* amorphous SiO2 surface bearing 4.1 OH groups per nm², reaction O-H* + MoCl5 → O-MoCl4* + HCl at a full inhibitor layer of butanoic acid (bound by nPrCOOH + OH* → C4H7O2* + H2O; 3.4 per nm²), less one molecule per cell,, lateral cell area: 1.45 nm²: r²SCAN+rVV10 (remark: an unconfirmed saddle; one patch of a glass that a learned potential made; the slab has a lower form) partial charge of the reacting Mo atom at the transition state from Bader analysis 2.20 e, partial charge of the reacting Cl atom at the transition state from Bader analysis -0.35 e